First-principles data

[RPBE] substitutional phosphorus impurity at the Σ5 (210)[001] symmetric tilt grain boundary in face-centered cubic copper, P boundary coverage Γ = 1/(0.14 nm²), extension normal to the boundary at 0 K with the in-plane lattice clamped, bicrystal with 30 sites, least width 3.6 Å and 12 Å between adjacent boundaries (remark: not checked against measurements): change in the ideal tensile strength from the clean boundary's = -19.5 %